Simulation summary

| Compound | Symmetry | System | Functional | Result | measured |
|---|---|---|---|---|---|
| Mg2TiGeO6 | R3 | - | rigid-ion Morse (force field) | bulk modulus 183 GPa | - |
| CdS | I-4m2 | (001) biaxial strain, ε∥ = +2% | r2SCAN+D3(BJ)+SOC | theoretical widest gap near the Fermi level 1.368 eV; theoretical gap between filled and empty levels 1.368 eV | unstrained CdS (wurtzite, zincblende): band gap 2.42 eV (300 K, direct) |